Calculated properties

Calculations on B1 F4 In1 in F-43m with HSE06 yield a theoretical bandgap energy of 5.4 eV.
With r2SCAN+rVV10, we obtain for Bi1 F4 Tl1 in P4/mmm a magnetic moment of 0.0 μ_B/atom.
With HSE06+D3, we obtain for Cl1 I1 Zr1 in P2₁/m a ΔE_f of -1.4 eV atom⁻¹.
With a learned potential, harmonic, on a structure that the potential relaxed and DFT didn't, we obtain for Ir2 Se3 Sn1 in Pm (element: Sn) a wavenumber of the lowest-lying q = 0 optical phonon computed with an ML potential (negative for an unstable mode) of 93 1/cm, an ω_max(Γ) (MLIP, no LO-TO splitting) of 276 1/cm, a lowest vibrational wavenumber among modes that double the unit cell (machine-learned force field, negative when imaginary) of 57 1/cm, a largest imaginary phonon frequency from a machine-learning potential (given as negative, 0 if none) of 0 1/cm, a maximum phonon frequency (machine-learning potential) of 276 1/cm and a ⟨ω_ph⟩ (ML potential) of 173 1/cm.
With HSE06, we obtain for O4 Sn1 Zr1 in Pmn2₁ a theoretical bandgap energy of 4.1 eV.
Calculations on ordered Sn₀.₅Ge₀.₅S in Pmn2₁ with HSE06 yield a theoretical bandgap energy of 1.2 eV.
Calculations on RbNa2Nb3O9 in P6mm with HSE06 yield a theoretical bandgap energy of 4.5 eV.
Calculations on BaAu in Fm-3m with linear response in PBEsol yield an electron-phonon coupling strength of 0.29.
With DD-r2SCANH with spin-orbit coupling, we obtain for Be1 F2 O2 Tl4 in C2 a difference between the lowest direct and fundamental band gaps (E_dir − E_g) in DD-r2SCANH of 0.08 eV.
With r2SCAN+U, we obtain for Li3CoO4 in P-1 a maximum local moment m_max of 1.50 Bohr magnetons, a μ_0M_s of 0.00 T and a lowest energy among non-FM spin configurations, referenced to FM of -17 meV per magnetic atom.
With r2SCAN, we obtain for Cu5 Li1 P2 in Immm a ρ_ph(300 K) along the best-conducting direction (r2SCAN) of 11.46 micro-ohm cm.
Calculations on As1 Na1 Sr1 in P-62m with HSE06 yield a theoretical bandgap energy of 1.6 eV.